First-principles data

* amorphous HfO2 with 6.7 OH per nm², surface O atom (bonded to 2 Hf, and to C of the adsorbate; 2.2 Å below the adsorbate-free surface's top heavy atom) beside intact adsorbed CH2, coverage 0.84 per nm²: r²SCAN on r²SCAN+rVV10 geometries (remark: one small patch, and a learned potential made the glass; at best metastable, as a reacted form is lower; a bond of the surface opens) Bader charge of O (ground state) -1.20 e, Bader charge of O (with the core hole, counting its charge) -0.72 e
* 2H-MoTe2 (P63/mmc) with Ti on 4.17% of the Mo sites (5.4×10²⁰ cm⁻³), bulk layered crystal, periodic array of neutral dopants, at the undoped r2SCAN+rVV10 lattice, site symmetry mm2, no spin-orbit coupling: LAK on r²SCAN+rVV10 geometries (remark: not checked against measurements; another form is close in energy, and other methods may prefer it; other states lie between the host-like edges) computed change in the band gap on doping (between the host-like band edges) -0.069 eV
* Ti segregated at the Σ9 (221)[1-10] symmetric tilt grain boundary in bcc W, one impurity atom per 0.90 nm²: DFT-r2SCAN (remark: not checked against measurements) free-surface segregation energy from a substitutional site in bulk W (negative if bound) (solute at its most stable site on either fracture surface) -0.75 eV
* 3C-SiC, substitutional silver on the silicon site (Ag_Si), 3C polytype, charge -2, spin 1/2, about C3v symmetry, nucleus: Si with 4 C at 1.87 to 1.89 Å, 4.6 Å from the atom with the most spin, mean of 3 alike: PBEsol on HSE06 geometries (remark: a mean over unlike nuclei or directions) net spin on the atom (in its Voronoi cell) 0.003 electrons
* gallium nitride (GaN), substitutional sulfur on the nitrogen site complexed with a vacancy on the gallium sublattice (S_N–V_Ga), charge -2, Cs symmetry, local vibrational mode: the 2nd highest of 4, in a phonon gap: DFT-r2SCAN (remark: its lab check passed, but had no case like this) isotope shift of the harmonic wavenumber (³⁴S in place of ³²S at the defect's S) -5.4 cm-1
* the aqueous cleavage of the Si-Si bond of Si(OH)3-Si(SiH3)(GeH3)2 (a cluster model of SiGe) by water, 3 further explicit waters, in pure water, associative path: LC-ωPBE-D3(BJ)/SMD//B3LYP-D4 (remark: this method missed its lab check; the change with temperature is unreliable) log10 of the Eyring rate per bond in s⁻¹ (80 °C, in pure water) -2.8, log10 of the Eyring rate per bond in s⁻¹ (160 °C, in pure water) -1.7
* amorphous InGaZnO_x (In/Ga/Zn molar ratio 1/3/6), Zn atom (bonded to 4 O; 3.77 Å from the defect) at an O vacancy holding one H (charge +1; as H on metal; the missing O was bonded to 1 Ga and 3 Zn; nearest metals Zn at 1.7 Å, Zn at 2.1 Å, Ga at 2.7 Å, Zn at 2.7 Å and Ga at 3.5 Å): DFT-r2SCAN (remark: not checked against measurements; a learned potential made the glass; without the cell's charged background, about 0.2 eV higher per unit of positive charge; with the core hole its sign may differ) initial-state Zn 1s binding-energy shift (relative to its element's mean in the defect-free film) 0.13 eV, initial-state Zn 1s binding-energy shift (relative to the same atom without the defect) 0.20 eV
* Ir(111), with a quarter layer of O in fcc hollows (2×2), C atom (bonded to H and 2 C, and to O of the surface) of intact adsorbed CpH, coverage 0.98 per nm²: RPBE ΔSCF on r²SCAN+rVV10 geometries (remark: not checked against measurements; a bond of the surface opens) core-level C 1s binding-energy shift (relative to C bonded to H and 2 C in gaseous CpH, 1.35 and 1.50 Å from its heavy neighbours, after adding the adsorbate-free surface's work function) 0.88 eV
* Hf(NMe2)4 adsorbed on bare Ge(111), with adatoms and rest atoms (2×2), molecular adsorbate, areal density 0.60 nm⁻²: r²SCAN+rVV10 deformation energy of the surface 0.12 eV, deformation energy of the adsorbate 0.48 eV, interaction energy of the deformed adsorbate and surface -1.98 eV, nonlocal dispersion term of the adsorption energy -0.67 eV
* zinc oxide (ZnO), substitutional platinum on the zinc site (Pt_Zn), M_tot = 2 μ_B at q = +2, M_tot = 1 μ_B at q = +1: DFT-r2SCAN (remark: the spin is unsure; the carrier changes its orbital on the way; other motions may carry the capture; from an extrapolated curve; such barriers missed their lab check, and real ones can be far lower) Marcus capture barrier (electron capture at charge +2) 0.13 eV
* pristine molybdenum (110) substrate, F atom (bonded to C, and to Mo of the surface; F-C 1.45 Å, F-surface Mo 2.34 Å; one of 2 alike) of intact adsorbed hexafluorobutadiene, coverage 0.89 × 10¹⁴ cm⁻²: r²SCAN ΔSCF on r²SCAN+rVV10 geometries (remark: not checked against measurements; at best metastable, as a reacted form is lower) core-level F 1s binding-energy shift (relative to F bonded to C in gaseous C4F6, F-C 1.31 Å, after adding the adsorbate-free surface's work function) -4.28 eV, initial-state part of the F 1s shift (relative to F bonded to C in gaseous C4F6, F-C 1.31 Å, after adding the adsorbate-free surface's work function) -0.75 eV, final-state (screening) part of the F 1s shift (relative to F bonded to C in gaseous C4F6, F-C 1.31 Å, after adding the adsorbate-free surface's work function) -3.53 eV
* amorphous InGaZnO_x (In/Ga/Zn molar ratio 1/2/1), Zn atom (bonded to 4 O; 3.79 Å from the defect) at an O vacancy holding two H (charge +2; as one H on metal and a hydroxyl; the missing O was bonded to 2 In, 1 Ga and 1 Zn; nearest metals Zn at 2.0 Å, In at 2.2 Å, In at 2.3 Å, Ga at 2.5 Å and In at 3.4 Å): LAK on r²SCAN geometries (remark: such values missed their lab check; a learned potential made the glass) quadrupole coupling C_Q of ⁶⁷Zn 41.5 MHz
* hafnium zirconium oxide (HfZrO4) (Pc), substitutional rhodium on the hafnium site (Rh_Hf), M_tot = 0 μ_B at q = -1, M_tot = 1 μ_B at q = -2: DD-r²SCAN (remark: a lower electronic state was found; such values missed their lab check) relaxation energy (charge -1, from the geometry of charge -2) 1.45 eV, Huang Rhys factor (charge -1, from the geometry of charge -2) 34, effective phonon energy (charge -1, along the -1/-2 configuration coordinate) 38 meV, relaxation energy (charge -2, from the geometry of charge -1) 1.54 eV, Huang Rhys factor (charge -2, from the geometry of charge -1) 43, effective phonon energy (charge -2, along the -1/-2 configuration coordinate) 32 meV
* Ta2N (P-3m1), free-standing 1.24 nm thick (10-10) film, 14 atomic layers, both faces Ta-terminated and cut 0.89 Å above the next Ta layer: DFT-r2SCAN (remark: not checked against measurements; magnetic here, unlike the bulk, perhaps spuriously) excess energy over the bulk crystal (0 K, surplus atoms referred to Ta metal) 0.366 eV/atom, excess energy per nominal surface area (0 K, surplus atoms referred to Ta metal) 2.73 J/m²
* bare, distorted (100) surface of cubic TaN, C atom (bonded to 2 H and 2 C) of intact adsorbed EtCOOH, coverage 0.65 × 10¹⁴ cm⁻²: RPBE ΔSCF on r²SCAN+rVV10 geometries (remark: not checked against measurements; the thin slab distorts; the surface is metastable, as it has a lower form; the slab is probably too thin, so it may be 0.4 eV off; at best metastable, as a reacted form is lower; the hole is probably overscreened in this small cell) core-level C 1s binding-energy shift (relative to C bonded to 2 H and 2 C in gaseous EtCOOH, after adding the adsorbate-free surface's work function) -2.09 eV
* MoO2Br2 on Si-terminated Mo3Si(110) with 7.4 Cl atoms per nm² preadsorbed, A = 1.35 nm²: rev-vdW-DF2 (remark: the layer rearranges into a higher form than its reference, and a lower one may exist) shortest bond from adsorbate O to surface Si 1.67 Å, longest Mo-Br bond length within the adsorbate 2.45 Å, longest Mo-O bond length within the adsorbate 1.87 Å
* aluminum nitride (AlN), substitutional oxygen on the nitrogen site complexed with substitutional yttrium on the aluminum site (O_N–Y_Al), charge +1, atom: N with 3 Al at 1.87 to 1.88 Å and 1 Y at 2.19 Å, 2.2 Å from the defect: HSE06 ΔSCF on r²SCAN geometries (remark: such values missed their lab check) core-level N 1s binding-energy shift (relative to the perfect crystal) 0.08 eV
* gaseous SnMe3(NSi2H6), name: (disilylamido)trimethyltin: CCSD(T)//ωB97X-D3(BJ) (remark: not checked against measurements; the ion is at best metastable) adiabatic electron affinity -0.03 eV, anion vertical detachment energy 1.79 eV
* Nb(CH3)* → Nb* + CH3* on the Si-terminated NbSi2(10-12) surface with 9.8 Si nm⁻² preadsorbed, A = 1.53 nm²: r²SCAN+rVV10//rev-vdW-DF2 (remark: this method puts whole depositions too far uphill; the surface itself rearranges) reaction energy (each species adsorbed separately) -0.92 eV
* amorphous InGaZnO_x (In/Ga/Zn molar ratio 5/1/6), O atom (bonded to 2 In and 2 Zn; 2.85 Å from the defect) at interstitial H (charge -1; as H on metal; nearest metals In at 1.8 Å, Ga at 2.2 Å, Zn at 2.6 Å, Zn at 2.7 Å and Ga at 2.9 Å): DFT-r2SCAN (remark: such values missed their lab check; a learned potential made the glass; usually not the lowest form at this charge) quadrupole coupling C_Q of ¹⁷O -2.90 MHz, field-gradient asymmetry η 0.29
* Si dangling bond back-bonded to three N atoms near the SiO2/Si3N4 interface, 2.0 Å into the amorphous Si3N4 from interface 1, total charge +1, reaction: Si-H → bare Si + H on a nearby anion: HISS (remark: one path at one site in one model; may include a change elsewhere in the stack; not checked against measurements) energy of the transition state relative to the neutral passivated site alone and a hole at the valence edge of amorphous Si3N4 1.82 eV, energy of the final state relative to the neutral passivated site alone and a hole at the valence edge of amorphous Si3N4 0.86 eV
* Si dangling bond (backed by three O) with added H near the interface of SiO2 on Si(001) under 1.5% biaxial tension, a-SiO2 side of interface 2, d = 3.6 Å: DFT-r2SCAN (remark: one site in one model; this method missed its lab check) Si-H bond length (charge state 0) 1.467 Å, harmonic Si-H stretch wavenumber (charge state 0) 2297 cm-1, anharmonic Si-H stretch wavenumber (charge state 0) 2230 cm-1, harmonic Si-D stretch wavenumber (charge state 0) 1653 cm-1, anharmonic Si-D stretch wavenumber (charge state 0) 1618 cm-1
* alpha-Al2O3 (R-3c), Zr on Al's site, net spin 0 μB at charge +1 and 1 μB at charge 0: DD-r²SCAN (remark: such values missed their lab check) relaxation energy (charge +1, from the geometry of charge 0) 1.23 eV, Huang Rhys factor (charge +1, from the geometry of charge 0) 15, effective phonon energy (charge +1, along the +1/0 configuration coordinate) 75 meV, relaxation energy (charge 0, from the geometry of charge +1) 1.24 eV, Huang Rhys factor (charge 0, from the geometry of charge +1) 15, effective phonon energy (charge 0, along the +1/0 configuration coordinate) 73 meV
* am-Ga2O3, Ga atom (bonded to 4 O; 3.01 Å from the defect) at interstitial H (charge +1; as a hydroxyl; nearest metals Ga at 2.4 Å, Ga at 2.4 Å, Ga at 2.8 Å, Ga at 3.0 Å and Ga at 3.3 Å): DFT-r2SCAN (remark: not checked against measurements; a learned potential made the glass; without the cell's charged background, about 0.2 eV higher per unit of positive charge; with the core hole its sign may differ) initial-state Ga 1s binding-energy shift (relative to its element's mean in the defect-free film) 0.25 eV, initial-state Ga 1s binding-energy shift (relative to the same atom without the defect) 0.04 eV
* In-Zn-O in the amorphous phase (In:Zn at. ratio 5:1), In atom (neighbours O at 2.07, 2.09, 2.14, 2.15 and 2.24 Å; nearest metal Zn at 2.92 Å; 2.34 Å from the defect) at an O vacancy (charge +2; the missing O was bonded to 2 In and 1 Zn; nearest metals Zn at 2.3 Å, In at 2.3 Å, In at 2.5 Å, Zn at 3.0 Å and Zn at 3.1 Å): HSE06 ΔSCF on r²SCAN geometries (remark: not checked against measurements; a learned potential made the glass; without the cell's charged background, about 0.2 eV higher per unit of positive charge) core-level In 3d binding-energy shift (relative to its element's mean in the defect-free film) 0.39 eV
* Cu substituting for Al at the coincidence interface of RuAl(110) with Si-terminated 3C-SiC(111), one solute atom per 1.64 nm², matched at 13:20 surface cells, rotated by 16.1°, SiC strained by 0.8% and -1.3%: DFT-r2SCAN (remark: not checked against measurements; an idealized interface, with no sites tried inside the SiC; the host has moments that may be an artifact; includes a transfer of charge that parted faces wouldn't have) free-surface segregation energy from a substitutional site in bulk RuAl (negative if bound) (solute on the SiC fracture surface) 1.15 eV
* aqueous cleavage of the Ti-N bond of Ti(OOH)(OH)2-NHTi(OH)3 (a cluster model of titanium nitride in peroxide) by H2O2 (keeping its O-O bond), 3 added explicit waters, c(etchant) = 1 mol/L, via initial addition of the new group to the metal: r²SCAN-D4/SMD//B3LYP-D4 (remark: this method missed its lab check; the change with temperature is unreliable; the vibrations don't confirm a saddle; the metal has fewer neighbors than in many solids, so may react far more easily than its film; the metal may hold too few waters; ωB97M-V's barriers on metals are below measured ones; forms with a further bridge, which can be much lower, were left out) log10 of the Eyring rate per bond in s⁻¹ (80 °C, 1 mol/L of etchant) 7.1
* monoclinic ZrO2 (P21/c), substitutional scandium on the zirconium site complexed with a vacancy on the oxygen sublattice (Sc_Zr–V_O), q = +1, 3-fold coordinated O site, host O–Zr bond lengths 2.05–2.16 Å: DFT-r2SCAN (remark: such values missed their lab check) initial-state O 1s binding-energy shift from the perfect crystal (one atom 2.0 Å from the defect's centre) 0.24 eV, initial-state O 1s binding-energy shift from the perfect crystal (one atom 2.1 Å from the defect's centre) -0.05 eV, initial-state O 1s binding-energy shift from the perfect crystal (one atom 2.3 Å from the defect's centre) -0.02 eV, initial-state O 1s binding-energy shift from the perfect crystal (one atom 2.4 Å from the defect's centre) 0.02 eV, initial-state O 1s binding-energy shift from the perfect crystal (one atom 2.9 Å from the defect's centre) 0.39 eV, initial-state O 1s binding-energy shift from the perfect crystal (one atom 3.0 Å from the defect's centre) 0.09 eV
* AlH(dmap) adsorbed on Al-terminated NiAl(100), dmap: 1-dimethylamino-2-propoxide: r²SCAN+rVV10//rev-vdW-DF2 (remark: the same calculation in rev-vdW-DF2 missed its lab check) formation energy (against Al(s), CH4(g), H2O(g), NH3(g) and H2(g)) 1.45 eV
* one Fe atom on free-standing graphene with a four-atom hole (one C and its three neighbours) whose 6 rim atoms each carry one H, at the transition state for passing through: r²SCAN+rVV10 distance from the sheet's mid-plane 0.45 Å, Hirshfeld moment of Fe 2.41 μB, shortest Fe-H distance 1.91 Å
* atomic H on RuSi(110) (CsCl structure, Ru/Si termination) precovered with 6.2 P nm⁻², A = 0.97 nm²: r²SCAN+rVV10//rev-vdW-DF2 (remark: the same calculation in rev-vdW-DF2 missed its lab check on clean surfaces) formation energy (against H2(g)) -0.10 eV, change in adsorption energy from the clean surface (positive if weaker) 0.17 eV
* HfS2 (P-3m1), 1T polytype, in tension along [10-10], other stresses relaxed: r²SCAN+rVV10 distance between the Hf-S neighbours that the load stretches most (at 0% tensile strain) 2.540 Å, distance between the Hf-S neighbours that the load stretches most (at 1% tensile strain) 2.549 Å, distance between the Hf-S neighbours that the load stretches most (at 2.5% tensile strain) 2.564 Å, distance between the Hf-S neighbours that the load stretches most (at 5% tensile strain) 2.590 Å, distance between the Hf-S neighbours that the load stretches most (at 7.5% tensile strain) 2.619 Å, distance between the Hf-S neighbours that the load stretches most (at 10% tensile strain) 2.651 Å